Calculated properties

With HSE06+D3(BJ), we obtain for monoclinic Sn2TaS3TeSe2 (space group Cm, No. 8) (remark: doubtful: it includes the strain energy of another functional's geometry) a mixing energy relative to TaSn2S3Se3 and TaSn2S3Te3 in the Cm structure of -1.454 meV per atom.